With r²SCAN+rVV10, we obtain for tetragonal CaLaCu (space group I4mm) an absorption of a small sphere in water (400 to 700 nm) of 29 μm²/μm³ and an absorption of a small sphere in water (700 to 1350 nm) of 5.8 μm²/μm³.

Calculations on orthorhombic Rh$_5$Sn$_2$Ge (space group Pbam) with r2SCAN meta-GGA yield an absorption of a small sphere in water (400 to 700 nm) of 17 μm²/μm³ and an absorption of a small sphere in water (700 to 1350 nm) of 3.8 μm²/μm³.

With r2SCAN meta-GGA, we obtain for Sr3Mg4 (space group I4/mmm) an absorption of a small sphere in water (400 to 700 nm) of 29 μm²/μm³ and an absorption of a small sphere in water (700 to 1350 nm) of 5.4 μm²/μm³.

With r²SCAN+rVV10, we obtain for HfBi (space group Pmmn) an absorption of a small sphere in water (400 to 700 nm) of 12 μm²/μm³ and an absorption of a small sphere in water (700 to 1350 nm) of 5.2 μm²/μm³.

With r2SCAN meta-GGA, we obtain for Ta3VCr7Al (space group P3m1) an absorption of a small sphere in water (400 to 700 nm) of 8.6 μm²/μm³ and an absorption of a small sphere in water (700 to 1350 nm) of 3.2 μm²/μm³.

With r2SCAN meta-GGA, we obtain for tetragonal LaAg$_2$In$_2$ (space group I4/mmm) an absorption of a small sphere in water (400 to 700 nm) of 19 μm²/μm³ and an absorption of a small sphere in water (700 to 1350 nm) of 6.1 μm²/μm³.

With r2SCAN meta-GGA, we obtain for tetragonal Ba$_2$Pt$_3$Sn$_4$Ge (space group P-4m2) an absorption of a small sphere in water (400 to 700 nm) of 22 μm²/μm³ and an absorption of a small sphere in water (700 to 1350 nm) of 5.1 μm²/μm³.

Calculations on orthorhombic Ca$_6$PdAg$_5$ (space group Cmmm) with r2SCAN meta-GGA yield an absorption of a small sphere in water (400 to 700 nm) of 47 μm²/μm³ and an absorption of a small sphere in water (700 to 1350 nm) of 6.2 μm²/μm³.

Calculations on tetragonal BaYB$_{12}$ (space group P4/mmm) with r2SCAN meta-GGA yield an absorption of a small sphere in water (400 to 700 nm) of 4.6 μm²/μm³ and an absorption of a small sphere in water (700 to 1350 nm) of 21 μm²/μm³.

Calculations on monoclinic Ag$_3$Al$_5$ (space group C2/m) with r2SCAN meta-GGA yield an absorption of a small sphere in water (400 to 700 nm) of 8.9 μm²/μm³ and an absorption of a small sphere in water (700 to 1350 nm) of 1.8 μm²/μm³.

Calculations on Ni3InN (space group Pm-3m) with r2SCAN meta-GGA yield an absorption of a small sphere in water (400 to 700 nm) of 13 μm²/μm³ and an absorption of a small sphere in water (700 to 1350 nm) of 7.7 μm²/μm³.

With r2SCAN meta-GGA, we obtain for monoclinic Mg$_8$In$_3$ (space group C2/m) an absorption of a small sphere in water (400 to 700 nm) of 5.4 μm²/μm³ and an absorption of a small sphere in water (700 to 1350 nm) of 1.7 μm²/μm³.